{"formula": "Fe3CoNi", "sg": "P4mm", "xc": "SevenNet-0 (machine-learned potential)", "second-order elastic constant C44 [GPa]": 76.79, "VRH Poisson's ratio": 0.373, "polycrystalline P-wave velocity [km/s]": 5.025, "polycrystalline transverse sound velocity [km/s]": 2.259, "Debye temperature (elastic) [K]": 336.2}
{"formula": "Cd3HgZn4S8", "sg": "Pm", "case": "neutral Hg-on-Zn antisite (site 3 of 4), 32-atom cell, from the pure elements", "xc": "PBEsol+D3", "ΔE_f [eV]": 0.87}
{"formula": "Ca2BiS", "sg": "R-3m", "case": "(11-20) surface plane, thickness t = 6.0 Å", "xc": "DFT-PBEsol", "surface formation energy [J/m²]": 0.76}
{"formula": "rock-salt americium phosphide", "case": "(110) surface plane, thickness t = 6.0 Å", "xc": "DFT-HSE06", "work function Φ [eV]": 3.33}
{"formula": "Sc3IrGa3", "sg": "C2/m", "case": "point defect Sn_Ga (next to 1 Ga and 3 Ir), on 1 of 18 sublattice sites", "xc": "DFT-PBEsol", "D(E) averaged from about 0.4 eV below to about 0.4 eV above E_F [states/eV per atom]": 0.700}
{"formula": "YFe4Sn6", "case": "(001) film, about 9 Å thick (on the ordered crystal's own axes)", "xc": "DFT-HSE06", "calculated electronic band gap [eV]": 0.00}
{"formula": "copper molybdate-III", "sg": "P-1", "case": "(010) surface plane, thickness t = 9.7 Å", "xc": "DFT-r2SCAN", "remark": "not the ground state", "ionization potential [eV]": 6.75}
{"formula": "TiIrGe", "sg": "P-6m2", "case": "(11-20) surface plane, thickness t = 10.6 Å", "xc": "r2SCAN+SOC", "D(E) averaged from about 0.2 eV below to about 0.2 eV above E_F [states/eV per atom]": 0.857}
{"formula": "Ta2VRh", "sg": "P42/mmc", "case": "Ti substituting for Ta, 1 in 16", "xc": "SG4", "D(E) averaged from about 0.4 eV below to about 0.4 eV above E_F [states/eV per atom]": 0.857}
{"formula": "BaMoSbO6", "sg": "P312", "case": "(11-20) surface, 8.1 Å film", "xc": "DFT-PBEsol", "calculated electronic band gap [eV]": 0.00}
{"formula": "RhCo2", "sg": "P4/nmm", "case": "(100) surface plane, thickness t = 10.3 Å", "xc": "DFT-PBEsol", "work function Φ [eV]": 4.57}
{"formula": "Sr2PdAg3Sb4", "sg": "P-4m2", "xc": "DFT-r2SCAN", "formation enthalpy [eV per atom]": -0.54}